* amorphous TiO₂ with 4.1 OH/nm², MoCl5 adsorbed on a full inhibitor layer of butanethiol (bound by BuSH + OH* → C4H9S* + H2O; 2.7 per nm²), 1.46 nm² cell, gas at 10 Pa: transition-state theory on optB88-vdW//r²SCAN+rVV10 (remark: not checked against measurements; one patch of a glass that a learned potential made; with estimated vibrations) log10 of the fractional coverage of physisorbed or chemisorbed intact molecules in equilibrium with the gas at 400 °C, not counting reactions -2.6
* C at the Σ3 (112)[1-10] symmetric tilt grain boundary (coherent twin) in bcc Mo, interstitial, 2.74 solute atoms per nm²: r²SCAN nearest-neighbor C-Mo distance (shortest) 2.05 Å, net Bader charge of the C solute atom -1.57 e, additional expansion perpendicular to the boundary plane vs. the clean boundary 0.14 Å
* interstitial H in a-InGaZnO₄ at a reduced density of 5.53 g/cm³, charge -1, as a hydroxyl whose O is bonded to Zn at 1.91 Å, Zn at 1.97 Å, with the next O 1.59 Å from H: r²SCAN (remark: a learned potential made the glass; this method's wavenumbers just missed their lab check) ω(O-H), harmonic stretch 2978 cm⁻¹, O–H bond length 1.002 Å, Bader charge of H 0.63 e
* baddeleyite-type hafnium oxide, P_O center, threefold O site, charge +5, P relaxed off the site, like an interstitial beside a vacancy, no free-carrier scattering, 1e20 defects/cm³, averaged over directions: HSE06 (partly with r²SCAN force constants) + T-matrix and Boltzmann transport (remark: the same calculation in r2SCAN missed its lab check on dopants that give free carriers; the defect's scattering is probably a little low; the host's anharmonic force constants fit less well than usual) lattice thermal conductivity suppression (1 − κL/κL,0) at room temperature 32 %, additional thermal resistivity at room temperature 37 m K/kW
* one N atom replacing one O atom in amorphous In-Ga oxide (In:Ga atomic ratio 1:5), at an O site originally bonded to Ga at 1.80 Å, Ga at 1.85 Å, Ga at 1.95 Å, Fermi level at the conduction band minimum, against ½N2 and ½O2: r²SCAN (remark: a learned potential made the glass; not checked against measurements, and a related check on crystals missed; one site in one model) energy required to form the defect in charge state +1 6.56 eV, energy required to form the defect in charge state -1 4.18 eV
* amorphous mixed oxide of indium, gallium and zinc in the atomic proportions 1:3:6, O atom (bonded to 2 Ga and 1 Zn; 2.86 Å from the defect) at an O vacancy holding two H (charge +2; as one H on metal and a hydroxyl; the missing O was bonded to 1 In, 1 Ga and 1 Zn; nearest metals Ga at 2.1 Å, Zn at 2.5 Å, In at 2.7 Å, Zn at 3.3 Å and Ga at 3.5 Å): r²SCAN (remark: not checked against measurements; a learned potential made the glass; without the cell's charged background, about 0.2 eV higher per unit of positive charge; with the core hole its sign may differ) ΔEB(O 1s, initial state) with respect to the pristine-film O average 0.18 eV, O 1s BE shift (initial state only, same atom, defective minus pristine) 0.11 eV
* RuSi (ruthenium monosilicide) (space group Pm3̄m), S bound to the Ru vacancy, S next to 6 Si and 2 Ru, including the vacancy's formation, S taken from H2S with release of H2, removed Ru referred to the pure element: PBEsol on rescaled r²SCAN geometries (remark: not checked against measurements) energy of solution ΔE_sol (ZPE not included) 4.69 eV, E_sol incl. r2SCAN ZPE 4.60 eV
* gaseous CHF2Cl, name: chlorodifluoromethane: ωB97M-V//ωB97X-D3(BJ) weight of C-centered 2p orbitals in the fragmented anion's excess-electron orbital 64 %, weight of F-centered 2p orbitals in the fragmented anion's excess-electron orbital 19 %, weight of C-centered 2s orbitals in the fragmented anion's excess-electron orbital 10 %, portion of the attached electron's MO in the fragmented anion not spanned by the occupied free-atom shells 6 %, root-mean-square (RMS) radius of the attached electron's orbital in the fragmented anion 1.1 Å
* cyclo[CCH(O)CH₂CH₂CCHCH₂CH](ads) + O(ads) → cyclo[CCH(O)CH₂CH₂CCHCHCH](ads) + OH(ads) on Rh(111): r²SCAN+rVV10//rev-vdW-DF2 (remark: the same calculation in rev-vdW-DF2 missed its lab check; the slab's lower magnetic state isn't used) Ea relative to separately adsorbed reactants 1.41 eV
* zinc-blende aluminum arsenide (space group F4̄3m), vanadium on the aluminum site, neutral, 2 unpaired electrons, 1e20 defects/cm³: HSE06 (partly with r²SCAN force constants) + T-matrix and Boltzmann transport (remark: the same calculation in r2SCAN missed its lab check; leaves out scattering by the defect's spin or reorientation) mean phonon-defect scattering rate at 0.5 THz (force-constant perturbation only) 0.012 ns⁻¹, mean phonon-defect scattering rate at 1 THz (force-constant perturbation only) 0.21 ns⁻¹, mean phonon-defect scattering rate at 1.5 THz (force-constant perturbation only) 1.3 ns⁻¹, mean phonon-defect scattering rate at 2 THz (force-constant perturbation only) 5.3 ns⁻¹, mean phonon-defect scattering rate at 3 THz (force-constant perturbation only) 28 ns⁻¹, mean phonon-defect scattering rate at 4 THz (force-constant perturbation only) 19 ns⁻¹
* Cl/Ge(100), coverage 4.7 Cl nm⁻², adsorbed on the clean p(2×2) buckled-dimer reconstruction, 1.28 nm² cell: r²SCAN+rVV10 pre-modification mean Bader charge of surface Ge that becomes bonded to 1 added Cl 0.07 e, Q_Bader (mean, after modification) of surface Ge bonded to 1 added Cl 0.51 e, mean d(Ge–Ge) of intact back bonds, pre-modification, surface Ge receiving 1 added Cl 2.500 Å, mean bond distance from surface Ge carrying 1 added Cl to its back-bonded Ge neighbours, intact bonds, after modification 2.476 Å
* beta-gallium oxide, Nᵢ center, charge +2, spin 1/2, about C1 symmetry, nucleus: Ga with 3 O at 1.79 to 1.82 Å and 1 N at 1.98 Å, 1.98 Å from the atom with the most spin: DD-PBE0 on HSE06 geometries ⁶⁹Ga quadrupolar coupling constant CQ 58.3 MHz, spin-up minus spin-down electron count in the atom's Voronoi cell -0.001 electrons
* amorphous SiO₂ with 4.1 OH/nm², (2,4-dimethylpentadienyl)(ethylcyclopentadienyl)ruthenium adsorbed on a full inhibitor layer of (dimethylamino)trimethylsilane (bound by SiMe3(NMe2) + H* → SiC3H9* + C2H7N; 2.8 per nm²), less one molecule per cell,, 1.45 nm² cell, gas at 10 Pa: transition-state theory on ωB97M-V//r²SCAN+rVV10 (remark: not checked against measurements; one patch of a glass that a learned potential made; the slab has a lower form; with estimated vibrations) log10 of the fractional coverage of physisorbed or chemisorbed intact molecules in equilibrium with the gas at 250 °C, not counting reactions -7.1
* amorphous mixed oxide of indium, gallium and zinc in the atomic proportions 1:4:1, Zn atom (neighbours O at 1.86, 1.93 and 2.20 Å; nearest metal Ga at 2.62 Å; 1.65 Å from the defect) with the most spin in its sphere at an O vacancy (charge +1; the missing O was bonded to 1 Ga and 2 Zn; nearest metals Zn at 1.6 Å, Ga at 2.0 Å, Zn at 2.2 Å, Ga at 3.2 Å and In at 3.6 Å): HSE06 on r²SCAN geometries (remark: a learned potential made the glass; this form is never the stable one in HSE06) site-projected s spin magnetisation (PAW sphere) 0.079 electrons, p-projected spin density integrated over the atomic PAW sphere 0.073 electrons, net spin of d character in the atom's projector augmented-wave sphere 0.006 electrons
* bare TiN(100), reaction [C4H9O3P]H* + Hf(NMe2)4 → [C4H9O3P]Hf(NMe2)3* + HNMe2 (Hf(NMe2)4 = tetrakis(dimethylamido)hafnium) at a full inhibitor layer of butylphosphonic acid (bound by BuPO3H2 → PC4H10O3* + ½ H2; 5.6 per nm²), less one molecule per cell,, 1.78 nm² cell, gas at 10 Pa: transition-state theory on rev-vdW-DF2//r²SCAN+rVV10 (remark: not checked against measurements; an unconfirmed saddle; with estimated vibrations) kB T² d ln k/dT for the reaction from the adsorbed state at 250 °C 1.90 eV, decadic logarithm of the rate coefficient in s⁻¹ for reaction out of the adsorbed state at 250 °C -10.5, common logarithm of the rate coefficient for the reverse process (per second) at 250 °C 12.9, log10 of the fraction of impinging molecules that react at 250 °C -25.8
* 4H-silicon carbide (space group P6₃mc), Zr_C center, on the 2a site with 4 Si neighbours at a mean 1.89 Å, with the pure elements as reservoirs: HSE (remark: a hybrid suits this metal reservoir poorly; not checked against measurements) formation energy (EF = Eg/2) 8.50 eV, thermodynamically stable charge state at EF = E_VBM + Eg/2 2 e, defect formation energy at the valence band maximum (q = +4) 4.32 eV, defect formation energy at the valence band maximum (q = +3) 4.52 eV, defect formation energy at the valence band maximum (q = +2) 5.36 eV, defect formation energy at the valence band maximum (q = +1) 7.00 eV
* CsCl-type LiAg (space group Pm-3m), (111) top surface, current along [10-1], single crystal with fully diffuse surfaces: r²SCAN + a Boltzmann size-effect model (remark: not checked against measurements; its bulk resistivity comes from a calculation that missed its lab check) ρ_film (5 nm, 295 K) 20.9 μΩ cm, ρ_film (10 nm, 295 K) 14.2 μΩ cm, ρ_film (20 nm, 295 K) 10.7 μΩ cm
* pristine MgO(100), O atom (bonded to H and C, and to Mg of the surface; donating an H bond to O) of intact adsorbed acetylacetone (enol), coverage 0.71 per nm²: r²SCAN on r²SCAN+rVV10 geometries (remark: at best metastable, as a reacted form is lower) atoms-in-molecules (AIM) charge on O in the ground state -1.27 e
* aluminum-doped HfO₂ in the polar Pca2_1 phase, Al on 6.25% of cation sites with compensating V_O on 1.56% of O sites, clamped to the polar phase's (001) plane at +1% biaxial strain, in its own lowest orientation, one quasi-random Hf30Al2O63 cell: LDA (remark: not checked against measurements) calculated bandgap energy (counting any defect levels) 3.7 eV
* NH adsorbed on Si/Ti-terminated Ti₅Si₃(0001), 1.44 nm² cell: rev-vdW-DF2 average Bader charge per adsorbate at a coverage of 10.4 nm⁻² -1.32 e
* the gas-phase reaction Zr(NHiPr)(NMe2)3 → ZrH(NMe2)3 + HN=CMe2: PBE0-D3(BJ) (remark: not checked against measurements) ΔH_rxn at 298 K 178.6 kJ/mol, ΔS(298 K, 1 bar) for the reaction 174 J/(mol K)
* gas-phase reaction ZrCl3(OtBu) → ZrCl2(OtBu) + Cl: PBE0-D3(BJ) interatomic distance from zirconium to the chlorine atom of the leaving ligand in the reactant 2.347 Å, total Mayer-Wiberg bond order to the leaving ligand 0.97, relaxed force constant of the cleaved bond, before cleavage 227 N/m, q_Bader(leaving ligand) in the reactant -0.64 e, vertical electronic dissociation energy (unrelaxed fragments) 516 kJ/mol
* amorphous mixed oxide of indium, gallium and zinc in the atomic proportions 2:2:1, Zn atom (bonded to 4 O; 2.93 Å from the defect) at interstitial H (charge +1; as a hydroxyl; nearest metals Zn at 2.4 Å, In at 2.4 Å, Zn at 2.6 Å, Ga at 2.7 Å and Zn at 2.9 Å): LAK on r²SCAN geometries (remark: such values missed their lab check; a learned potential made the glass) ⁶⁷Zn quadrupole coupling constant (C_Q) -15.3 MHz
* rutile TiO₂ supercell (8 formula units) with 6 Zr substituting for Ti, one quasi-random cell, stress-free, space group Cm: GGA-PBEsol (remark: not checked against measurements) frequency of the lowest optical mode at Γ in the 24-atom cell without LO-TO splitting 62 cm⁻¹, frequency of the highest zone-center optical mode (24 atoms per cell, no LO/TO splitting) 779 cm⁻¹
* single calcium adatom on suspended monolayer WSe₂ (1H polytype) without defects, where it lands, in a periodic sheet of 81 atoms: r²SCAN+rVV10 (remark: the spin state depends on the k-mesh) HOMO energy relative to the vacuum level on the atom's side -3.45 eV, LUMO level, with the atom-side vacuum level as zero -3.36 eV
* amorphous In-Zn oxide (In:Zn = 5:1), In atom (bonded to 4 O; 3.02 Å from the defect) at an O vacancy (charge +2; the missing O was bonded to 3 In and 1 Zn; nearest metals Zn at 2.5 Å, In at 2.6 Å, In at 2.7 Å, In at 2.7 Å and In at 3.0 Å): LAK on r²SCAN geometries (remark: such values missed their lab check, which had only other elements; a learned potential made the glass) ¹¹⁵In C_Q 286 MHz
* short-circuited metal-ferroelectric-metal capacitor with (001)-oriented Pca21 Hf₀.₅Zr₀.₅O₂ and RhAl(110) electrodes, 8 cation planes thick, ordered alloy, CsCl-type RhAl strained to fit the film, abrupt single-domain model, polarization counted from cubic fluorite, polarized from bottom to top, with one O moved from the film's outermost layer into the electrode at the bottom interface, one per 79 Å², neutral cell: LDA on r²SCAN+rVV10 geometries (remark: not checked against measurements; an electrode reconstructed; an unfinished lab check has two electrodes in the wrong order) energy to transfer that O atom into the electrode 1.09 eV
* amorphous SiBCN with 8% H (modelled as Si28B24N54C8H10), reaction B-C + NH3 → B-NH2 + H-C of one molecule with one B-C bond, at one 1.64 Å bond picked for a low transition state and for a low product, with the attacked B bonded to 1 N and 2 C, and the leaving C to 2 B and 2 Si at angles of 91°, 117° and 121° to the bond, at the transition state: r²SCAN+rVV10 (remark: the glass is a bond-switching model) attacked-B Bader charge 2.12 e, Bader charge of the leaving carbon -2.51 e, Bader charge on the N atom of the molecule -1.56 e, Bader charge on the transferred H atom 0.44 e
* elementary step Si₃H₈* → SiH₃SiH₂* + SiH₃* on the Ni/Si termination of NiSi(111) in the presence of 2.6 preadsorbed Si atoms/nm², 1.16 nm² cell: rev-vdW-DF2 (remark: DFT didn't follow the whole path) breaking Si–Si bond length in the transition state 2.62 Å, modulus of the imaginary harmonic frequency of the transition structure on a rigid slab 48 cm⁻¹, net Bader charge on the adsorbate in the activated complex -0.01 e, E_ZPE(TS) − E_ZPE(IS) -0.02 eV
* amorphous Si₃N₄ surface with 4.3 NH₂ and 4.3 NH groups per nm², Al atom (bonded to 3 C, and to N of the surface) of intact adsorbed AlMe3, coverage 0.86 per nm²: PBEsol ΔSCF on r²SCAN+rVV10 geometries (remark: not checked against measurements; one small patch, and a learned potential made the glass; the surface is metastable, as it has a lower form) binding-energy shift ΔEB of the Al 2p3/2 level relative to Al with 3 C neighbors in gaseous Me3Al -3.12 eV
* 2H-tungsten disulfide, Mn_W center: r²SCAN+rVV10 local magnetic moment on the Mn atom in charge state -2, within its PAW sphere 2.89 Bohr magnetons
* the reaction Ta(HF)(NH)F3* → Ta(NH)F3* + HF* on N-terminated ε-TaN(10-11): harmonic transition-state theory on optB88-vdW//rev-vdW-DF2 (remark: the same calculation in rev-vdW-DF2 missed its lab check on barriers; a reactant or product has no intact minimum) log10 of the forward rate constant in s⁻¹ at 200 °C 5.3, log10 of the forward rate constant in s⁻¹ at 300 °C 6.6, log10 of the forward rate constant in s⁻¹ at 400 °C 7.6